Calculated properties

According to r2SCAN meta-GGA, Mo2CoRh5 (space group Amm2) has an EFG tensor eigenvalue V_zz for Co of -1.72 ×10²¹ V/m², a Co quadrupolar asymmetry parameter η_Q of 0.30, a magnitude of the Co quadrupole coupling constant of 17.5 MHz and a highest Co NQR frequency of 3.71 MHz.